Computed values

BiSn4Ga2As (Aem2), ε_biax = +1.2% in the (001) plane; DFT (PBEsol); near-Fermi-level density of states (DOS, window half-width ≈ 0.4 eV) 0.177 states/eV per atom; strain energy per atom 1.559 meV per atom; mean in-plane normal stress in the tension-positive convention 0.678 GPa